First-principles data

## polar Pca2_1 ZrO$_2$(001) slab between the W faces of two WN(0001) electrodes shorted together, thickness 8 cation planes, NiAs-structured WN strained in plane to the ferroelectric, atomically sharp interfaces, monodomain, polarization with respect to the cubic fluorite phase
LDA on r²SCAN+rVV10 geometries results
remark: the same calculation in r2SCAN+rVV10 missed its lab check; the electrode is strained by up to 6.8%; includes any change in the interface's bonding
change in the electron barrier on polarization switching (pointing away from the electrode minus toward it): -0.20 eV

## Nb(111)/w-AlN(0001)/Nb(111) capacitor in short circuit, monodomain ferroelectric 8 cation layers thick, bcc Nb strained to be commensurate with it, sharp interfaces
r²SCAN+rVV10 results
remark: this method missed its lab check; an electrode reconstructed; includes any change in the interface's bonding
change in the electron barrier on polarization switching (pointing away from the electrode minus toward it): -0.22 eV
effective screening length: -0.007 Å

## a shorted capacitor of wurtzite Al0.67Sc0.33N (0001) between Pt(111) electrodes, 8 cation planes thick, ordered alloy with zigzag chains of the rarer cation, fcc Pt strained to fit the film, single domain, with 1/3 F added for each outermost cation at its top interface, at the top electrode
TASK on r²SCAN+rVV10 geometries results
remark: the same calculation in r2SCAN+rVV10 missed its lab check; an interface reacted; includes any change in the interface's bonding
change in the electron barrier on polarization switching (pointing away from the electrode minus toward it): 1.28 eV

## MFM capacitor of wurtzite-structure Al$_{0.67}$Sc$_{0.33}$N (0001) on Pt(111) and under Au(111), with the electrodes shorted, 8 cation planes thick, ordered alloy with zigzag chains of the rarer cation, fcc Pt and fcc Au strained to fit the film, abrupt single-domain model, at the bottom electrode
spin-polarized r²SCAN+rVV10 on geometries relaxed without spin results
remark: the same calculation in r2SCAN+rVV10 missed its lab check; includes any change in the interface's bonding
change in the electron barrier on polarization switching (pointing away from the electrode minus toward it): -0.35 eV

## ferroelectric Pca2_1 HfO$_2$(111) film sandwiched between Ru(0001) electrodes under short-circuit conditions, 6 cation planes thick, hcp Ru strained to fit the film, abrupt single-domain model, polarization counted from cubic fluorite, with 1 O removed for each outermost cation at its top interface, at the bottom electrode
PBEsol on r²SCAN+rVV10 geometries results
remark: the same calculation in r2SCAN+rVV10 missed its lab check; includes any change in the interface's bonding
change in the electron barrier on polarization switching (pointing away from the electrode minus toward it): -0.31 eV

## ferroelectric Pca2_1 ZrO$_2$(001) film sandwiched between Ir(111) electrodes under short-circuit conditions, 8-cation-layer monodomain film, abrupt interfaces, face-centered cubic iridium strained to match, cubic fluorite as the polarization reference
LDA on r²SCAN+rVV10 geometries results
remark: the same calculation in r2SCAN+rVV10 missed its lab check; the electrode is strained by up to 6.2%; includes any change in the interface's bonding
change in the electron barrier on polarization switching (pointing away from the electrode minus toward it): 0.01 eV

## wurtzite-type Ga$_{0.67}$Sc$_{0.33}$N(0001) capacitor with Al-terminated RhAl(001) electrodes at zero bias, single-domain ordered alloy film of 8 cation planes, less abundant cation in zigzag chains, atomically sharp contacts to CsCl-type RhAl strained to the film
PBEsol with a finer k-mesh on r²SCAN+rVV10 geometries results
remark: the same calculation in r2SCAN+rVV10 missed its lab check; includes any change in the interface's bonding
change in the electron barrier on polarization switching (pointing away from the electrode minus toward it): -1.15 eV

## ferroelectric Pca2_1 Hf$_{0.5}$Zr$_{0.5}$O$_2$(001) film sandwiched between Mo(110) electrodes under short-circuit conditions, monodomain ferroelectric 8 cation layers thick, bcc Mo strained to be commensurate with it, ordered cation sublattice, sharp interfaces, zero of polarization at cubic fluorite
TASK on r²SCAN+rVV10 geometries results
remark: the same calculation in r2SCAN+rVV10 missed its lab check; includes any change in the interface's bonding
change in the electron barrier on polarization switching (pointing away from the electrode minus toward it): 0.08 eV